Q: What does RPBE on r2SCAN geometries give for substitutional Rh on the Zr site (RhZr) in orthorhombic ZrSi2 (Cmcm, #63) (remark: not checked against measurements)?
A: The solution energy of Rh relative to bulk Rh and bulk Zr is 1.93 eV.

Q: What does r²SCAN give for an extra Ge atom in amorphous Ti42Si8N50 (relaxed from the largest voids, mean over sites) (remark: not checked against measurements; a learned potential made the glass; an estimate, as the glass settled further at some sites; the glass settled further at some sites)?
A: The dissolution energy relative to bulk Ge is 0.80 eV.

Q: What does optB86b-vdW on r2SCAN geometries give for a Fe interstitial (Fe_i) in cubic HfC (Fm-3m, #225) (remark: not checked against measurements)?
A: The dissolution energy of Fe, referenced to bulk Fe is 6.13 eV.

Q: What does optB86b-vdW on r2SCAN geometries give for substitutional K on the Au site (KAu) in cubic AuAl2 (Fm-3m, #225) (remark: not checked against measurements)?
A: The solution energy of K relative to bulk K and bulk Au is 5.17 eV.

Q: What does RPBE on rescaled r2SCAN geometries give for a P interstitial (P_i) in orthorhombic NiSi (Pnma, #62) (ground-state site, P source gas: P2) (remark: not checked against measurements; the lowest interstitial has a host atom off its site, which may take a high barrier to reach; in the undisturbed crystal it would dissolve less, bind to vacancies much more strongly and perhaps move faster)?
A: The energy of solution ΔE_sol (ZPE not included) is 1.87 eV and the solution energy with zero-point vibrational energy (ZPVE) evaluated at the r2SCAN level is 1.91 eV.

Q: What does r²SCAN give for interstitial Hf in amorphous Ti35Al15N50 (initial guess: largest voids, structure relaxed, mean across sites) (remark: not checked against measurements; a learned potential made the glass; an estimate, as the glass settled further at some sites)?
A: The dissolution energy relative to bulk Hf is -1.08 eV.

Q: What does r²SCAN give for substitutional Y on the Al site (YAl) in cubic Mo3Al (Pm-3n, #223) (remark: not checked against measurements)?
A: The solution energy of Y relative to bulk Y and bulk Al is 3.94 eV.

Task: estimate the PBEsol on r2SCAN geometries result for substitutional K on the Al site (KAl) in hexagonal Ti2AlC (P63/mmc, #194) (remark: not checked against measurements).
Answer: solution energy of K relative to bulk K and bulk Al 4.13 eV

Q: What does r²SCAN give for a substitutional gold impurity at the nitrogen site in tantalum mononitride (P-62m) (remark: not checked against measurements; may not be converged with the cell's size)?
A: The defect formation energy of dissolved Au, chemical potentials set by bulk Au and N2 is 9.82 eV.

Q: What does r²SCAN give for substitutional Cr on the vanadium site (Cr_V) in hexagonal VN (P-6m2, #187) (chemical-potential range limited by precipitation of the pure elements or by vacancies forming spontaneously, without other compounds as competing phases) (remark: not checked against measurements)?
A: The solution energy of Cr under V-rich conditions, relative to bulk Cr is 1.38 eV and the solution energy of Cr under N-rich conditions, relative to bulk Cr is -1.33 eV.

Q: What does r2SCAN+rVV10 on rescaled r2SCAN geometries give for the V_Si–O complex in cubic NiSi2 (Fm-3m, #225) (O coordination: 1 Si + 2 Ni, incl. E_f of the Si vacancy, μ_O from O2(g), μ_Si from elemental Si) (remark: not checked against measurements)?
A: The energy of solution ΔE_sol (ZPE not included) is -1.02 eV and the solution energy with zero-point vibrational energy (ZPVE) evaluated at the r2SCAN level is -1.00 eV.

Q: What does r²SCAN give for an extra Pd atom in amorphous TiN (relaxed from the largest voids, mean over sites) (remark: not checked against measurements; a learned potential made the glass; the glass settled further at some sites)?
A: The dissolution energy relative to bulk Pd is 0.12 eV.

Task: estimate the PBEsol on r2SCAN geometries result for substitutional vanadium on the Ni site in trigonal Ni2Al3 (P-3m1, #164) (chemical-potential range limited by precipitation of the pure elements or by vacancies forming spontaneously, without other compounds as competing phases) (remark: not checked against measurements).
Answer: solution energy of V under Ni-rich conditions, relative to bulk V 3.02 eV and solution energy of V under Al-rich conditions, relative to bulk V 1.47 eV

Task: estimate the optB86b-vdW on r2SCAN geometries result for substitutional Re on the Si site (ReSi) in orthorhombic TiSi2 (Cmcm, #63) (lowest-energy inequivalent site, rich limits bounded by the elemental phases or spontaneous vacancy formation, competing compounds not considered) (remark: not checked against measurements).
Answer: solution energy of Re under Ti-rich conditions, relative to bulk Re 0.49 eV and solution energy of Re under Si-rich conditions, relative to bulk Re 1.34 eV

Q: What does rev-vdW-DF2 on r2SCAN+rVV10 geometries give for one triplet O2 molecule in vitreous TiO2 (deepest energy well in a single cell, centered 2.49 Å from the closest atom of the undisturbed matrix, with a closest O–O contact of 2.69 Å) (remark: not checked against measurements; a learned potential made the glass; the search can miss sites where the gas takes an electron or reacts)?
A: The solution energy E_sol (gas-phase reference, negative = bound) is 0.22 eV.

Task: estimate the optB86b-vdW on r2SCAN geometries result for substitutional La on the Si site (LaSi) in hexagonal Pd2Si (P-62m, #189) (most stable of the symmetry-inequivalent sites) (remark: not checked against measurements).
Answer: solution energy of La relative to bulk La and bulk Si 0.78 eV

Q: What does r²SCAN give for the V_Al–B complex in tetragonal NbAl3 (I4/mmm, #139) (lowest of the inequivalent Al sites, B coordinated by 4 Nb and 8 Al, vacancy formation included, B referenced to α-rhombohedral B, removed Al referenced to the pure element) (remark: not checked against measurements)?
A: The energy of solution ΔE_sol (ZPE not included) is 1.95 eV.

Task: estimate the PBEsol on r2SCAN geometries result for substitutional Be on the C site (BeC) in cubic NbC (Fm-3m, #225) (remark: not checked against measurements; the ideal crystal is unstable in this method).
Answer: Be impurity formation energy, referenced to bulk Be and diamond 1.50 eV

Q: What does RPBE on rescaled r2SCAN geometries give for the V_Si–C complex in tetragonal WSi2 (I4/mmm, #139) (C coordinated by 1 Si and 4 W, vacancy formation energy included, C referenced to diamond and removed Si to elemental Si) (remark: not checked against measurements; vacancy energies converge slowly with the cell's size in this crystal)?
A: The energy of solution ΔE_sol (ZPE not included) is 3.53 eV.

Task: estimate the PBEsol on r2SCAN geometries result for substitutional Os on the Ti site (OsTi) in cubic TiC (Fm-3m, #225) (remark: not checked against measurements).
Answer: solution energy of Os relative to bulk Os and bulk Ti 3.04 eV

Task: estimate the PBEsol on r2SCAN geometries result for interstitial K in amorphous Hf41Si11N48 (initial guess: largest voids, structure relaxed, mean across sites) (remark: not checked against measurements; a learned potential made the glass).
Answer: dissolution energy relative to bulk K 1.36 eV

Task: estimate the HSE06 on r2SCAN geometries result for interstitial Sn in Si-rich a-SiN:H (13 at.% H) (total charge +2, E_F halfway between the band edges, sample mean over cells with the metal at each cell's lowest-energy site) (remark: not checked against measurements; the glass is a bond-switching model).
Answer: formation energy with μ_Sn set to the energy of an isolated Sn atom 0.05 eV

Q: What does optB86b-vdW on r2SCAN geometries give for substitutional Ca on the W site (CaW) in trigonal W2C (P-31m, #162) (chemical-potential range limited by precipitation of the pure elements or by vacancies forming spontaneously, without other compounds as competing phases) (remark: not checked against measurements)?
A: The solution energy of Ca under W-rich conditions, relative to bulk Ca is 0.95 eV and the solution energy of Ca under C-rich conditions, relative to bulk Ca is 0.88 eV.

Task: estimate the r2SCAN+rVV10 result for one Kr atom in vitreous La2Si2O7 (most favorable site in one cell, center to nearest glass atom 2.61 Å before insertion, shortest contact after insertion 2.85 Å for Kr–O) (remark: not checked against measurements; a learned potential made the glass).
Answer: solution energy E_sol (gas-phase reference, negative = bound) 0.37 eV and zero-point energy correction to the solution energy 0.02 eV